Calculated properties

r²SCAN predicts that Y5Si3 on Si(001), with segregated La has an areal energy density of the interface of 0.05 J/m2. r²SCAN with HSE06 band edges predicts that VIr3 on InAlAs2(110) (remark: this method failed its lab check) has a φBn of 0.64 eV and a φBp of 0.72 eV. r²SCAN gives PdPb2/GaN(000-1) an areal energy density of the interface of 1.38 J/m2. r²SCAN predicts that a largely disordered Tl3Cr gate electrode on a-HfO2, interfacial oxygen 2 nm⁻² (remark: a learned potential made the glass) has a vacuum work function of the electrode cleaved from the insulator of 4.185 eV and an unrelaxed Wad of 1.566 J/m2. r²SCAN+rVV10 gives 1L-Mo0.5W0.5Te2/1L-In2Se3-oct (remark: unreliable, as it has next to no gap) a binding energy Eb of 15.71 meV/Å^2, an interlayer distance of 3.629 Å and an interfacial dipole step ΔV of -0.322 eV. HSE06 with spin–orbit coupling predicts that Zn0.375Mg0.625Se0.375Te0.625/In0.75Al0.125Ga0.125As0.75Sb0.25 on InAs(110) (remark: this method failed a lab check: barrier for electrons) has a conduction-band offset (In0.75Al0.125Ga0.125As0.75Sb0.25 minus Zn0.375Mg0.625Se0.375Te0.625) of -1.126 eV. r²SCAN with HSE06 band edges gives OsB2 on SiGe(110) (remark: this method failed its lab check) a φBn of 0.79 eV and a φBp of 0.24 eV. r²SCAN+rVV10 with HSE06 band edges gives I4/mmm Ca4As2O(001) on P-4m2 InGaSb2(001) [zincblende (100)] a valence-band offset (Ca4As2O minus InGaSb2) of -0.97 eV and a conduction-band offset (Ca4As2O minus InGaSb2) of 0.78 eV.